First-principles data

r²SCAN gives Ta2S5 (C2/c) a mean electron mass of 0.29 electron masses.